Computed values

Task: estimate the PBEsol result for BaSn2Te3 (C2/c) (remark: without LO-TO splitting).
Answer: highest optical phonon frequency at Γ 147 cm^-1

Q: What does TM give for silicon-site lead in orthorhombic SiS2 (25% Pb substitution)?
A: The computed E_LUMO − E_HOMO is 1.346 eV.

Q: What does rVV10 give for hafnium-site tantalum (site 2 of 2) in Hf4ZrS10 (P-3m1) (1 out of 12) (remark: doubtful: the moment doesn't fit the electron count, so bands are partly filled on this k-mesh)?
A: The net spin magnetic moment per cell is 0.604 μ_B and the largest on-site spin moment is 0.207 μ_B.

Task: estimate the r2SCAN result for a (101) film of Mg4GaSn (about 11 Å thick ({111} on the underlying cubic axes), with Li for the outermost Mg) (remark: doubtful).
Answer: density of states N(E) averaged over approximately EF ± 0.2 eV 0.489 states/eV per atom